Simulation summary

Compound	Space group	Case	Theory	Remark	Result
Hf₂TaNi	P4/mmm	(110) surface, slab thickness = 13.2 Å	vdW-DF3-opt1	-	computed electronic band gap 0.00 eV
Hf₄RhPd	Cmmm	(100) surface, slab thickness = 6.9 Å	DFT-PBEsol	-	electron work function 3.96 eV
Pd₂NiAu	P4/mmm	(110) surface, slab thickness = 3.9 Å	DFT-HSE06	doubtful: the cells may be in different spin or electronic states, so their differences needn't come from the stated change	magnetic moment per atom 0.44 μB/atom
Ga₅PAs₃Sb	Cm	-	DFT-HSE06	-	computed minimum direct band gap 1.115 eV
Sb₄SiSe₇S	R3m	-	DFT-HSE06	-	V/N 28.5 Å³/atom
In₂GaAl₂As₅	C2/m	-	PET-MAD-S 1.6 (machine-learned potential)	-	Debye temperature from elastic constants 303.8 K
IrPtSi	F4̄3m	Siᵢ×, 48-atom simulation cell, with respect to the elemental phases	DFT-r2SCAN	doubtful	ΔEf 0.27 eV
InGa₃P₃As	Cm	V_P× (site 1 of 4), 32-atom simulation cell, with respect to the elemental phases	DFT-r2SCAN	-	ΔEf 4.07 eV
defect chalcopyrite zinc aluminum telluride	-	Pb_Al (site 2 of 2), site fraction 1/10	DFT-r2SCAN	-	lattice parameter a 6.050 Å; lattice parameter c 12.10 Å; ⟨d⟩ from the doped site to its 4 NNs 2.986 Å; per-atom volume change ΔV/V0 1.909 %
Y2Se3	R-3c	-	r²SCAN+rVV10	doubtful: it includes the strain energy of another functional's geometry	heat of formation -2.18 eV atom⁻¹
Mg₂AgAlS₄	I4̄2m	(100) surface, slab thickness = 11.3 Å	PBEsol+D3(BJ)	-	VBM depth below vacuum 6.03 eV
MgZr₂In	P4/mmm	-	r²SCAN+SOC	-	density of electronic states g(E) within roughly 0.4 eV on either side of the Fermi level 0.780 states/eV per atom